Simulation summary

1. Ni2Ag2In5Bi (space group P3m1), Ga substituting for In (6-fold site), 1 in 15: MS-PBEl average DOS within approximately ±0.4 eV of the Fermi level 0.422 states/eV per atom
2. As10Te3 (space group R-3m), neutral As vacancy (site 1 of 5), 52-atom cell: LDA average DOS within approximately ±0.4 eV of the Fermi level 0.237 states/eV per atom